DFT results

2H-niobium(IV) sulfide [P6_3/mmc, no. 194], sheet, 1L by PBE+D2 → electronic density of states near the Fermi level (within about 0.2 eV) 0.859 states/eV per atom